Calculated properties

NiSc (space group No. 221) | PBE | ρ: 5.41 g/cm^3 | energy above the lowest-energy combination of other phases: -60 meV/atom | atomization energy per atom: 4.95 eV/atom | density of states at the Fermi level: 0.70 per eV per atom
ScSBr (space group Pmmn), gap: G0W0, wavelength: 589, thickness: 500 | r2SCAN with independent particles and G0W0's gap, at 589 nm | index of refraction at λ = 589 nm (if hν is below the direct bandgap): 2.21 | optical birefringence at λ = 589 nm (provided ħω is below the direct bandgap): 0.164
Ba2LaAsO6 (space group Fm-3m) | r2SCAN | static dielectric constant: 23
Ca$_4$Ge$_3$N$_8$Ti (space group No. 81) | r2SCAN, Reuss's bound at 300 K | Reuss bulk modulus K$_R$ at room temperature (r2SCAN): 101.8 GPa
Cl$_6$CuHoSn (space group No. 143) | r2SCAN | V/N: 28 A^3/atom
SnTe (space group R3m) | r2SCAN+rVV10 | ρ: 6.40 g/cm^3 | energy above the lowest-energy combination of other phases: -56 meV/atom | atomization energy per atom: 3.27 eV/atom; vs observed: SnTe (Fm-3m): density 6.15 g/cm³ (solid at the melting point), cohesive energy 568 kJ/mol (heats of formation)
AcLiSb$_2$Te (space group No. 129) | r2SCAN+rVV10 | solar absorptance α$_s$ (flat surface): 43 % | plasmonic FOM (−Re ε/Im ε) at 1064 nm: 2.34 | R(1064 nm): 67 % | daylight transmittance at a film thickness of 10 nm: 68 % | reflectance difference between polarizations at 1064 nm: 70 points
rambergite (manganese sulfide) | r2SCAN+rVV10, averaged at 300 K | mean hole effective mass m$_h$*: 3.46 m_0
Li3In4Ge4 (space group P-43m) | r2SCAN, for the best-conducting or the mean polarisation | first plasmon energy E$_p$ (best-conducting or mean polarisation): 12.96 eV
ClFNbO (space group No. 5) | an independent-particle absorption spectrum (r2SCAN+rVV10, shifted to HSE06's gap) | double refraction for 589 nm light: 0.584 | index of refraction at 589 nm: 2.27 | computed offset of the absorption edge above E$_g$: 0.27 eV
Fe2CoAl (space group F-43m) | r2SCAN | formation energy per atom: -0.2 eV/atom
AgAsS (space group Pnma) | r2SCAN+D4 | V/N: 23 A^3/atom
Pd3Pb2S2 (space group R-3m) | r2SCAN+rVV10 | width of the hyperbolic energy window: 0.00 eV | chroma C*: 1 | CIELAB lightness: 74 | a*: 0.00 | b* (yellowness/blueness): -1 | minimum ħω_p over polarizations: 1.74 eV
F$_6$GeHgRb (space group No. 2) | a fit to the RPA's screening (on r2SCAN's bands) | range-separation parameter μ: 1.28 Å⁻¹
Ga$_3$LaZn (space group No. 119) | r2SCAN | ρ(300 K) for 8 nm × 8 nm wire from r2SCAN: 54.9 uOhm cm
BH$_5$Li$_3$P (space group No. 8) | r2SCAN+rVV10 | formation energy per atom: -0.4 eV/atom